Computed values

Within r2SCAN, cubic Ba2CeSnO6 in Fm-3m, No. 225 is found to have a highest NQR line (O) of 0.721 MHz.
Within r2SCAN, cubic Sr4Al6PoO12 in I-43m, No. 217 is found to have a highest NQR line (O) of 0.373 MHz.
cubic Cs2NaRhCl6 in Fm-3m, No. 225 was studied in r²SCAN+rVV10, where its highest NQR line (Cl) equals 19.4 MHz.
cubic Sr2PtScO6 in Fm-3m, No. 225 was studied in r2SCAN, where its highest NQR line (O) equals 1.83 MHz.
Within r²SCAN+rVV10, BaRhB in P4/nmm is found to have a highest NQR line (B) of 0.361 MHz.
Within r²SCAN+rVV10, cubic Rb2CaCdCl6 in Fm-3m, No. 225 is found to have a highest NQR line (Cl) of 6.93 MHz.
LaFe4Sb12 in Im-3 was studied in r2SCAN, where its highest NQR line (Sb) equals 68.5 MHz.
Within r2SCAN, Ra2HfSnO6 in Fm-3m is found to have a highest NQR line (O) of 1.16 MHz.
Ra2MgPoO6 in Fm-3m was studied in r2SCAN, where its highest NQR line (O) equals 2.38 MHz.
trigonal KLiTiI6 in P312, No. 149 was studied in r²SCAN+rVV10, where its highest NQR line (I) equals 155 MHz.
cubic Ba2RuNbO6 in Fm-3m, No. 225 was studied in r2SCAN, where its highest NQR line (O) equals 1.05 MHz.
Within r²SCAN+rVV10, LiTlI4 in I-4 is found to have a highest NQR line (I) of 315 MHz.